{"compound": "NaAgIn2Se4", "space_group": "Pc, No. 7", "system": "superlattice with 2/2 periodicity", "method": "DFT-r2SCAN", "mean interatomic distance between silver and its 4 nearest neighbouring atoms [Å]": 2.697, "mean interatomic distance between sodium and its 4 nearest neighbouring atoms [Å]": 2.798}